Ti4Tl3InSn4 [No. 8] / PET-OMat-S (machine-learned potential) (remark: doubtful: the cell and its end members may not have kept one structure) / mixing enthalpy with respect to Cmcm TiInSn and Cmcm TiTlSn 84.60 meV/atom